formula	space group	case	functional	remark	result	measured
trigonal Sc<sub>6</sub>C	P-31m, trigonal	-	HISS	-	electronic density of states near the Fermi level (within about 0.2 eV) 0.981 states/eV per atom; G<sub>Hill</sub> 21.49 GPa; modulus of elasticity (Hill average) 57.48 GPa; C<sub>11</sub> 118.7 GPa; C<sub>12</sub> 48.90 GPa; C<sub>13</sub> 10.76 GPa	-
NiAs-type aluminium arsenide	-	+2% [0001] uniaxial strain	r²SCAN	-	a-axis length 3.738 Å; c lattice constant 6.020 Å; crystallographic density D<sub>x</sub> 4.646 g/cc; average nearest-neighbor distance ⟨d<sub>NN</sub>⟩ 2.631 Å; shortest Al–neighbor distance in the first coordination shell 2.631 Å; longest Al–neighbour distance in the first coordination sphere 2.631 Å	unstrained AlAs (cubic, F-43m): density 3.76 g/cm³ (300 K)
tetragonal Rb<sub>2</sub>TaBr<sub>2</sub>I<sub>4</sub>	I4/mmm, tetragonal	-	WC	doubtful: a missing or small moment may come from starting with too little spin, or none	electronic density of states near the Fermi level (within about 0.2 eV) 0.945 states/eV per atom	-
IrMn	P4/mmm	+1.5% biaxial strain in the (001) plane, other dimensions held	HISS	-	calculated energy gap 0.00 eV	-